Calculations on Co(tmeda) adsorbed on Co/Si-terminated CoSi2(110) (tmeda: tetramethylethylenediamine) with RPBE//rev-vdW-DF2 (remark: the same calculation in rev-vdW-DF2 missed its lab check) yield a formation energy (against Co(s), CH4(g), NH3(g) and H2(g)) of 6.71 eV. With RPBE//rev-vdW-DF2, we obtain for SiCl2F/RhSi(011) (MnP-type, Si-terminated, axes b < a < c) (remark: the same calculation in rev-vdW-DF2 missed its lab check; some starts fell apart, so it may be short-lived) a formation energy (against HF(g), SiH4(g), HCl(g) and H2(g)) of -2.77 eV. Calculations on CH2CH/CoAl(110) with mixed Al/Co termination with rev-vdW-DF2 (remark: this method missed its lab check) yield a formation energy (against CH4(g) and H2(g)) of 1.49 eV. Calculations on O-vacancy defect near the interface of an amorphous HfO2 film on amorphous InGaZnO4 (distance to interface 2 = 2.0 Å, in a-InGaZnO4, neighbors 2 × Ga, 1 × In, 1 × Zn, E_F − E_VBM(a-InGaZnO4) = 0, μ from the O2 molecule) with r2SCAN (remark: one site in one model; a nearby site is lower; a lower state of another sort isn't counted; not converged with the cell's size; a lower structure may be missing; not checked against measurements) yield a formation energy (charge +2) of 0.12 eV. With r2SCAN, we obtain for an interstitial O2 molecule in amorphous InGaZnO4 of low density (4.75 g/cm³) (at a site beside a void where it rests at charge 0 as a triplet O2 molecule, with O bonded to no metal, and O bonded to no metal, Fermi level at the conduction band minimum, against O2 gas) (remark: a learned potential made the glass; not checked against measurements, and a related check on crystals missed; without dispersion; one site in one model; in a larger cell the conduction band may take its electrons) a formation energy (charge -1) of -0.37 eV. Calculations on CH3CH(CH3)N on Si-terminated NiSi2(111) with optB88-vdW//rev-vdW-DF2 (remark: the same calculation in rev-vdW-DF2 missed its lab check) yield a formation energy (against CH4(g), NH3(g) and H2(g)) of 2.10 eV. With RPBE//rev-vdW-DF2, we obtain for CF adsorbed on the Rh(211) surface (remark: the same calculation in rev-vdW-DF2 missed its lab check) a formation energy (against CH4(g), HF(g) and H2(g)) of 1.61 eV. With r²SCAN+rVV10//rev-vdW-DF2, we obtain for CHOH on Si-terminated Mo5Si3(110) (remark: the same calculation in rev-vdW-DF2 missed its lab check) a formation energy (against CH4(g), H2O(g) and H2(g)) of 1.55 eV.